First-principles data

* methylated a-SiO2 representing SiOCH, with surface densities of 2.8 nm⁻² for Si-CH3 and 1.4 nm⁻² for OH, reaction C-H* + RuO4 → C-(RuO4·H)* at a full inhibitor layer of octylphosphonic acid (bound by OctPO3H2 + OH* → PC8H18O3* + H2O; 0.7 per nm²), 1.45 nm² cell, gas at 10 Pa: transition-state theory on r2SCAN+rVV10 (remark: not checked against measurements; an unconfirmed saddle; one patch of a glass that a learned potential made; the slab may have a lower form; with estimated vibrations) log10 of the net rate per site in s⁻¹, ignoring competing reactions (150 °C) -8.3, log10 of the net rate per site in s⁻¹, ignoring competing reactions (250 °C) -6.7, log10 of the net rate per site in s⁻¹, ignoring competing reactions (350 °C) -6.0
* bare ruthenium(0001), reaction [C11H19O2]* + Ru(tmm)(CO)3 → [C11H19O2]Ru(tmm)(CO)2* + CO (Ru(tmm)(CO)3 = tricarbonyl(trimethylenemethane)ruthenium) at a full inhibitor layer of 2,2,6,6-tetramethyl-3,5-heptanedione (enol) (bound by Hthd → C11H19O2* + ½ H2; 1.9 per nm²), 1.57 nm² cell, gas at 10 Pa: transition-state theory on rev-vdW-DF2//r2SCAN+rVV10 (remark: not checked against measurements; an unconfirmed saddle; with estimated vibrations) log10 of the net rate per site in s⁻¹, ignoring competing reactions (150 °C) -20.1, log10 of the net rate per site in s⁻¹, ignoring competing reactions (250 °C) -16.5, log10 of the net rate per site in s⁻¹, ignoring competing reactions (350 °C) -14.0
* amorphous HfO2 with 6.7 OH per nm², reaction [C5H13O2Si]* + Hf(NEtMe)4 → NEtMe* + [C5H13O2Si]Hf(NEtMe)3* (Hf(NEtMe)4 = tetrakis(ethylmethylamido)hafnium) at a full inhibitor layer of trimethoxy(propyl)silane (bound by Si(nPr)(OMe)3 + H* → SiC5H13O2* + CH4O; 2.5 per nm²), 1.19 nm² cell, gas at 10 Pa: transition-state theory on optB88-vdW//r2SCAN+rVV10 (remark: not checked against measurements; from a constrained structure, not a true saddle; one patch of a glass that a learned potential made; the final products' energy is unknown; with estimated vibrations) log10 of the net rate per site in s⁻¹, ignoring competing reactions (150 °C) -26.9, log10 of the net rate per site in s⁻¹, ignoring competing reactions (250 °C) -23.1, log10 of the net rate per site in s⁻¹, ignoring competing reactions (350 °C) -20.6
* amorphous Si3N4 with 4.3 NH2 and 4.3 NH per nm², reaction N-[C3H7Cl2Si]* + MoO2Cl2 → N-MoOCl2(O[C3H7Cl2Si])* at a full inhibitor layer of trichloro(propyl)silane (bound by Si(nPr)Cl3 + H* → SiC3H7Cl2* + HCl; 2.6 per nm²), 1.16 nm² cell, gas at 10 Pa: transition-state theory on rev-vdW-DF2//r2SCAN+rVV10 (remark: not checked against measurements; its edge-sharing tetrahedra may be unusually reactive; one patch of a glass that a learned potential made; the product can fall back, so it assumes a further step that takes 1 s; the slab has a lower form; the top may be a constrained point on the way into the layer; with estimated vibrations) log10 of the net rate per site in s⁻¹, ignoring competing reactions (250 °C) -19.6, log10 of the net rate per site in s⁻¹, ignoring competing reactions (400 °C) -15.3, log10 of the net rate per site in s⁻¹, ignoring competing reactions (550 °C) -13.7
* bare tungsten(110), reaction HfCp(NMe2)3 → C11H22HfN3* + H* (by C-H scission; HfCp(NMe2)3 = (cyclopentadienyl)tris(dimethylamido)hafnium) at a full inhibitor layer of hexafluoroacetylacetone (enol) (bound by Hhfac → C5HO2F6* + ½ H2; 2.0 per nm²), less one molecule per cell,, 1.48 nm² cell, gas at 10 Pa: transition-state theory on r2SCAN+rVV10 (remark: not checked against measurements; an unconfirmed saddle; assumes that the H is carried off; with estimated vibrations) log10 of the net rate per site in s⁻¹, ignoring competing reactions (150 °C) 0.4, log10 of the net rate per site in s⁻¹, ignoring competing reactions (250 °C) 2.8, log10 of the net rate per site in s⁻¹, ignoring competing reactions (350 °C) 3.9
* OH-terminated amorphous Al2O3 (7.2 OH nm⁻²), reaction C4H12NOSi* + H2 → C4H13NOSi + H* at a full inhibitor layer of bis(dimethylamino)dimethylsilane (bound by SiMe2(NMe2)2 + H* → SiC4H12N* + C2H7N; 1.8 per nm²), 1.11 nm² cell, gas at 10 Pa: transition-state theory on ωB97M-V//r2SCAN+rVV10 (remark: r2SCAN+rVV10 missed its lab check on layers' densities and losses; an unconfirmed saddle; one patch of a glass that a learned potential made; the slab has a lower form; with estimated vibrations) log10 of the net rate per site in s⁻¹, ignoring competing reactions (150 °C) -19.8, log10 of the net rate per site in s⁻¹, ignoring competing reactions (250 °C) -14.9, log10 of the net rate per site in s⁻¹, ignoring competing reactions (350 °C) -11.9, log10 of the net rate per site in s⁻¹, ignoring competing reactions (450 °C) -9.8